Calculated properties

monoclinic Ge2 Os1 Te2 in P21/c, #14 | HSE06 hybrid DFT | calculated E_gap 0.76 eV
aluminum antimonide (AlSb), start: r²SCAN | GW (G0W0 from r²SCAN) | calculated E_gap 1.94 eV; vs measured: band gap 1.63 eV (300 K, bulk)
orthorhombic Ca1 O4 Si1 Tl2 in C2221, #20 | HSE06 hybrid DFT | calculated E_gap 3.59 eV
Zr3BN in Cmcm | r2SCAN meta-GGA | calculated E_gap 0.00 eV
chalcopyrite BeCN2 in I-42d | HSEsol | calculated E_gap 5.08 eV
tetragonal W-Cu-Ga-Al compound W2CuGaAl4 in P42/mcm, #132 | r2SCAN meta-GGA | calculated E_gap 0.00 eV
tetragonal Ga1 O6 Sc1 Te1 in P42nm, #102 | HSE06 hybrid DFT | calculated E_gap 3.82 eV
LiBiS2 in Fd-3m | G0W0 with spin-orbit coupling | calculated E_gap 1.90 eV
cubic lanthanum gallium oxide (La3Ga5O12) in Ia-3d, #230 | r²SCANh | calculated E_gap 4.58 eV
trigonal ordered K1.5Na0.5TeO3 in P-3, #147 | HSE06 hybrid DFT | calculated E_gap 4.56 eV
monoclinic ordered WTe0.5Se0.5S in Cm, #8 | DD-r²SCANH with spin-orbit coupling | calculated E_gap 1.28 eV
tetragonal As1 B1 O8 Si2 in P-4, #81 | HSE06 hybrid DFT | calculated E_gap 5.86 eV
orthorhombic tantalum rhenium boride (TaRe2B) in Pnma, #62 | r2SCAN meta-GGA | calculated E_gap 0.00 eV
tetragonal Ge1 O8 Ti1 Zr2 in I-42m, #121 | DD-r²SCANH with spin-orbit coupling | calculated E_gap 4.33 eV
tetragonal Ag1 Cu1 Si1 Te4 Zn1 in I-4, #82 | HSE06 hybrid DFT | calculated E_gap 1.64 eV
tetragonal cesium zinc titanium oxide (Cs2ZnTiO4) in I-4, #82 | DD-RSH-CAM with spin-orbit coupling | calculated E_gap 7.39 eV